{"formula": "LiCo₅", "sg": "P4/mmm, #123", "xc": "PBEsol+DMFT", "computed bandgap [eV]": 0.00}